r²SCAN+rVV10 predicts that the etch step (*Si)3Si(OH) + H2O(g) + NH3(g) → (*Si)2Si(OH)2 + *SiH + NH3(g) (H2O breaking the Si-Si back bond, with NH3 as the proton's relay) on (111)-oriented silicon in which every top surface atom carries one H atom (1.15 nm² cell) (remark: the saddle covers only part of the step) has a Si-O distance at the transition state (a bond that the reaction forms) of 1.72 Å, a N-H distance at the transition state (a bond that the reaction forms) of 1.01 Å, a Si-H distance at the transition state (a bond that the reaction forms) of 1.82 Å, a O-H distance at the transition state (a bond that the reaction breaks) of 2.65 Å, a N-H distance at the transition state (a bond that the reaction breaks) of 1.51 Å and a Si-Si distance at the transition state (a bond that the reaction breaks) of 2.75 Å. r²SCAN+rVV10 predicts that the etch step (*Ge)2(*GeH)Si(OH) + H2O(g) → (*Ge)(*GeH)Si(OH)2 + *GeH (H2O breaking the Si-Ge back bond) on Si0.5Ge0.5(100), with OH on each dimer's Si and H on its Ge, on alternate sides of the row (at the Si that starts bonded to O at 1.66, Ge at 2.38, Ge at 2.39 and Ge at 2.46 Å, whose 2.39 Å bond breaks, 1.22 nm² cell) (remark: one random arrangement of the alloy) has a Si-O distance at the transition state (a bond that the reaction forms) of 1.84 Å, a Ge-H distance at the transition state (a bond that the reaction forms) of 2.15 Å, a O-H distance at the transition state (a bond that the reaction breaks) of 1.02 Å and a Si-Ge distance at the transition state (a bond that the reaction breaks) of 3.14 Å.